amorphous indium gallium zinc oxide with an atomic ratio of In:Ga:Zn = 2:1:1, Zn atom (bonded to 4 O; 3.98 Å from the defect) at an O vacancy (charge 0; the missing O was bonded to 4 In; nearest metals In at 1.7 Å, In at 1.9 Å, In at 2.4 Å, In at 2.7 Å and In at 3.6 Å) by r2SCAN (remark: such values missed their lab check; a learned potential made the glass) -> ⁶⁷Zn NQCC (C_Q) 19.2 MHz, asymmetry ηQ of the quadrupole coupling tensor 0.64
gaseous Ta(NtBu)Br2, name: dibromo(tert-butylimido)tantalum by ωB97M-V//ωB97X-D3(BJ) (remark: a ground state's spin is unsure; spin-contaminated) -> energy change of the anion on relaxation from the neutral geometry -0.04 eV
amorphous WO₃ slab with a surface OH density of 4.1 per nm², modeling the native oxide on tungsten, tetrakis(dimethylamido)hafnium adsorbed on a full inhibitor layer of trimethoxy(propyl)silane (bound by Si(nPr)(OMe)3 + H* → SiC5H13O2* + CH4O; 2.0 per nm²), 1.46 nm² of surface per supercell by optB88-vdW//r²SCAN+rVV10 (remark: not checked against measurements; its electronic state is in doubt; may be too low, as electrons probably enter the slab's coarsely sampled conduction band; one patch of a glass that a learned potential made; the adsorbed precursor has a lower state, perhaps behind a barrier) -> molecular E_ads, negative for exothermic adsorption -0.81 eV
amorphous indium gallium zinc oxide with an atomic ratio of In:Ga:Zn = 5:1:6, O atom (neighbours Ga at 1.86 Å (which has 4 O), Zn at 1.99 Å (4 O), Zn at 2.00 Å (5 O), In at 2.42 Å (6 O); 2.08 Å from the defect) at an O vacancy (charge +2; the missing O was bonded to 2 In and 2 Zn; nearest metals Zn at 2.3 Å, In at 2.4 Å, Zn at 2.5 Å, In at 2.6 Å and Zn at 3.0 Å) by r²SCAN with a full core hole (remark: such values missed their lab check; a learned potential made the glass) -> defect-induced shift of the same atom's O K-edge onset 0.06 eV, change in oxygen K-edge X-ray absorption centroid energy from that of the same atom without the defect 0.17 eV